Calculated properties

ordered Ge0.3Si0.7 (Imm2, No. 44) by PET-OMat-S (machine-learned potential) => bulk modulus B0 77 GPa
CoNiSi4 (I41/amd), (110) surface, 3.8 Å film by DFT-PBEsol => electronic DOS in a window of about ±0.2 eV centered on the Fermi energy 0.500 states/eV per atom
AgBiBa6N2 (P-6m2) by DFT-PBEsol => V/N 32.4 Å3/atom
NbWS2Se2 (Cm, No. 8), isolated sheet, 2 layers thick by r2SCAN+D3(BJ) => cleavage energy Ecl 0.54 J m⁻²
MoCo2B4, (001) slab, ~12 Å thick, outermost Co replaced by Ru by WC => computed bandgap energy 0.00 eV
rock-salt BaO (Fm-3m, No. 225), neutral Ba vacancy, 32-atom supercell by PBE+D4 => total magnetic moment per cell 1.974 μ_B, largest atomic spin magnetic moment 0.208 μ_B
Mg2PCl (R3m, No. 160), substitutional Te impurity at the Cl site, substituted fraction x = 1/7 by PBE+D3 (remark: doubtful: it includes the strain energy of another functional's geometry) => energy of substitution 1.45 eV
TiRuSi (Pnma), (001) surface, 14.5 Å film by DFT-PBE => mean NN distance 2.463 Å, slab thickness between the outermost nuclei 13.01 Å, minimum nearest-neighbour distance 2.329 Å